First-principles data

compound; system; method; remark; ¹¹⁵In quadrupolar coupling constant C_Q [MHz]; EFG tensor asymmetry
amorphous InGaZnO4; "In atom (bonded to 6 O; 3.57 Å from the defect) at interstitial H (charge +1; as a hydroxyl; nearest metals Zn at 2.4 Å, Ga at 2.5 Å, In at 2.8 Å, In at 2.9 Å and Zn at 2.9 Å)"; r²SCAN; "such values missed their lab check, which had only other elements; a learned potential made the glass; includes a lasting rearrangement of the glass"; 114; 0.55